Computed values

compound & case & theory & remark & result \\
\hline
free-standing ZrO2 slab (parent phase: polar orthorhombic Pca21, orientation: (101), cation layers: 8) & c as the polar axis, negative surface decorated with H⁺ and positive surface with OH⁻, 1 of each per 1×2 cell of area 74 Å² & r²SCAN+rVV10 & not checked against measurements; sensitive to the arrangement of H; the k-mesh can miss a band edge & electron affinity (from the bulk band edge, polarization's positive face) 1.71 eV; electron affinity (from the bulk band edge, polarization's negative face) 2.54 eV \\
free-standing HfO2 slab (parent phase: polar orthorhombic Pca21, orientation: (101), cation layers: 12) & polar axis ∥ c, H2O adsorbed on both sides (3 per side per 36 Å² cell), the positive side losing 1 H⁺ per cell to the negative side & one-shot HSE06 on r²SCAN+rVV10 orbitals and geometries & not checked against measurements; some molecules are loosely bound and turn easily; sensitive to the arrangement of H; the k-mesh can miss a band edge & electron affinity (from the bulk band edge, polarization's positive face) 1.57 eV; electron affinity (from the bulk band edge, polarization's negative face) 0.38 eV \\
a free-standing (100) film of 6 cation layers cut from brookite (Pbca) TiO2 & indexed on a 9.2 × 5.4 × 5.1 Å cell, with 1 H2O taken up on each face per 28 Å² cell & HSE06 on r²SCAN+rVV10 geometries & not checked against measurements; sensitive to the arrangement of H; the k-mesh can miss a band edge & electron affinity (from the bulk band edge, mean of both faces) 4.33 eV \\
a free-standing (100) film of 6 cation layers cut from polar orthorhombic (Pca21) Hf0.5Zr0.5O2 & polar axis c, Hf and Zr in alternate planes, 1×2 cell, bare & one-shot HSE06 on r²SCAN+rVV10 orbitals and geometries & not checked against measurements; the k-mesh can miss a band edge & electron affinity (from the bulk band edge, polarization's positive face) 2.83 eV; electron affinity (from the bulk band edge, polarization's negative face) 3.03 eV \\